Computed values

Task: estimate the DFT (r2SCAN) result for the Σ3 [11̄0] (552)/(112) asymmetrical tilt grain boundary in bcc molybdenum (remark: not checked against measurements).
Answer: work of separation (W_sep) 4.45 J/m^2

Task: estimate the DFT (r2SCAN) result for the bcc W(110) / 7 S atoms per nm² / bcc W(110) junction (listed from the bottom up, close-packed rows parallel) (remark: this method missed its lab check; an idealized interface; the parted faces rebuild).
Answer: work of separation W_sep at the weakest plane 3.23 J/m^2

Task: estimate the DFT (r2SCAN) result for the Σ3 [11̄0] (110)/(114) asymmetrical tilt grain boundary in bcc tantalum (remark: not checked against measurements; may depend on the cell's size).
Answer: work of separation (W_sep) 4.39 J/m^2

Task: estimate the DFT (r2SCAN) result for the Σ19 (32-50)[0001] symmetric tilt grain boundary in hcp Ru (remark: not checked against measurements; a lower structure may exist; the work of separation may be too high; may not be converged).
Answer: work of separation (W_sep) 5.46 J/m^2

Task: estimate the DFT (PBEsol) result for the Σ19 (532)[1̄11] STGB in fcc Ir (remark: not checked against measurements).
Answer: work of separation (W_sep) 4.86 J/m^2

Q: What does DFT (r2SCAN) give for the Σ3 (11-1)/(-1-15)[1-10] asymmetric tilt grain boundary in CsCl-type RuAl (remark: not checked against measurements)?
A: The work of separation (W_sep) is 4.33 J/m^2.

Task: estimate the RPBE result for the fcc Cu(111)/S/fcc Cu(111) junction with 7.5 S atoms per nm² (listed from the bottom up, close-packed rows parallel, the two leads twinned) (remark: the same calculation in r2SCAN missed its lab check; an idealized interface; the parted faces rebuild; a lower structure may exist).
Answer: work of separation W_sep at the weakest plane 0.44 J/m^2

Task: estimate the RPBE result for the Σ5 (310)[001] symmetric tilt grain boundary in rock-salt TiC (remark: not checked against measurements).
Answer: work of separation (W_sep) 1.84 J/m^2

Task: estimate the DFT (PBEsol) result for the Σ3 (111)[1-10] symmetric tilt grain boundary in diamond-cubic C (remark: not checked against measurements).
Answer: work of separation (W_sep) 11.20 J/m^2

Task: estimate the DFT (PBEsol) result for the Σ3 (110) twist grain boundary in fcc Al (remark: not checked against measurements; the cut leaves faces that lie above the crystal's plain ones).
Answer: work of separation (W_sep) 1.91 J/m^2

Q: What does RPBE give for the Σ13 (320)[001] symmetric tilt grain boundary in fcc Rh (remark: not checked against measurements)?
A: The work of separation (W_sep) is 3.13 J/m^2.

Task: estimate the DFT (r2SCAN) result for the Σ19 (116)[1-10] symmetric tilt grain boundary in rock-salt TiN (remark: not checked against measurements).
Answer: work of separation (W_sep) 1.72 J/m^2

Task: estimate the DFT (r2SCAN) result for the (213̄3) twin boundary in AlB₂-type TiB₂ (remark: not checked against measurements).
Answer: work of separation (W_sep) 3.22 J/m^2

Q: What does DFT (r2SCAN) give for Σ5 [001](310) symmetric tilt grain boundary in fcc Au (remark: not checked against measurements)?
A: The work of separation (W_sep) is 1.78 J/m^2.

Q: What does RPBE give for the CsCl-type NiAl(110) / N (12.1 atoms/nm²) / CsCl-type NiAl(110) stack (listed from the bottom up, close-packed rows parallel) (remark: the same calculation in r2SCAN missed its lab check; an idealized interface; the parted faces rebuild; a lower structure may exist)?
A: The work of separation W_sep at the weakest plane is 1.87 J/m^2.

Q: What does RPBE give for the symmetric Σ17 (223) [11̄0] tilt boundary in body-centered cubic niobium (remark: not checked against measurements)?
A: The work of separation (W_sep) is 3.57 J/m^2.